Computed values

Compound & Space group & Functional & R(450 nm) [%] & R(550 nm) [%] & R(633 nm) [%] & R(650 nm) [%] \\
\hline
AuRuY₂ & P4/mmm, tetragonal & r2SCAN meta-GGA & 47 & 46 & 54 & 55 \\